Simulation summary

Ca2CoRu3B4 (110) surface (C2), slab: large; RPBE; DFT-RPBE adsorption energy E_ads of H: -0.79 eV; RPBE adsorption energy of CO: -2.336 eV; RPBE ΔΔE_ads (H − CO): 1.54 eV